Rb2Al2Sb2O7 [P-3m1]
functional: r²SCAN+rVV10
magnetic moment: 0.00 μB per atom

Li$_{2}$Ba$_{2}$BeAs$_{4}$ [Ibam]
functional: r²SCAN+rVV10
magnetic moment: 0.00 μB per atom

MnVF$_{5}$ [C2/c]
functional: DFT-PBE
magnetic moment: 0.00 μB per atom

Cs$_{3}$Rb$_{3}$Se$_{2}$S$_{4}$ [P-62m]
functional: r²SCAN+rVV10
magnetic moment: 0.00 μB per atom